Computed values

- NaAgNb2O6 (R3), at 2 GPa: GGA-PBEsol (remark: doubtful) hole effective mass m_h* harmonically averaged over directions 2.072 m_0
- In₄TeSSe₂, two-dimensional structure: GGA-PBEsol calculated band gap 1.29 eV